[DFT-r2SCAN] CaAmV2O8 [I-4m2]: effective hole mass parallel to the ab plane = 5.3 m₀, c-axis hole effective mass = 6.1 m₀
[r²SCAN+rVV10] C14H8N6Ni2 [C2/c]: effective mass of holes in a direction inclined at 7° to [10−1] = 27 m₀, effective mass of holes in the b direction = 36 m₀
[r²SCAN+rVV10] C12H10O4 [P-1]: mh at 7° to [001] = 1.9 m₀, mh* (9° from a) = 7.5 m₀
[r²SCAN+rVV10] (NH4)2C8O4F4 [C2/m]: effective mass of holes in the b direction = 2.7 m₀, mh at 6° to [001] = 2.9 m₀, hole effective mass at 6° from the normal to the bc plane = 11 m₀
[r²SCAN+rVV10] Tl2BaPuCl8 [P2/m]: mh at 13° to [001] = 0.75 m₀, effective mass of holes in the b direction = 1.5 m₀, hole effective mass at 13° from the normal to the bc plane = 1.7 m₀
[DFT-r2SCAN] Cs3VF8 [P63mc]: effective hole mass parallel to the ab plane = 6.8 m₀, c-axis hole effective mass = 6.3 m₀
[r²SCAN+rVV10] TlHfS2Cl [P21/m]: mh* (4° from a) = 0.50 m₀, effective mass of holes in the b direction = 1.0 m₀, effective mass of holes at 4° to the ab-plane normal = 8.2 m₀
[r²SCAN+rVV10] In(NH3)F3 [Aem2]: hole effective mass along a = 4.3 m₀, effective mass of holes in the b direction = 4.9 m₀, c-axis hole effective mass = 20 m₀
[DFT-r2SCAN] SrCaCuO3 [C2/m]: effective mass of holes in the b direction = 0.29 m₀, mh* (6° from a) = 6.4 m₀
[r²SCAN+rVV10] TlSnBr3 [R3c]: effective hole mass parallel to the ab plane = 2.3 m₀, c-axis hole effective mass = 2.5 m₀
[DFT-r2SCAN] NaLi6IrO6 [C2/m]: mh at 2° to [001] = 8.7 m₀, effective mass of holes in the b direction = 21 m₀, hole effective mass at 2° from the normal to the bc plane = 41 m₀
[DFT-r2SCAN] FrLiSO3·2H2O [Cm]: c-axis hole effective mass = 1.9 m₀, hole effective mass along a* = 30 m₀
[r²SCAN+U] Ca2Mn(AsO4)2·2H2O [P21/c]: effective mass of holes in the b direction = 46 m₀
[DFT-r2SCAN] NbAsO4 [P21]: mh* (6° from a) = 2.3 m₀, effective mass of holes in the b direction = 6.1 m₀, effective mass of holes at 6° to the ab-plane normal = 6.9 m₀
[DFT-r2SCAN] SmV2O6(IO3) [Pbcm]: effective mass of holes in the b direction = 2.6 m₀, c-axis hole effective mass = 12 m₀, hole effective mass along a = 14 m₀
[DFT-r2SCAN] ZnAs2 (zinc diarsenide) [P43212]: effective hole mass parallel to the ab plane = 0.69 m₀, c-axis hole effective mass = 0.34 m₀ [measured: ZnAs2 (monoclinic, P21/c): hole mass 2.45 m_e]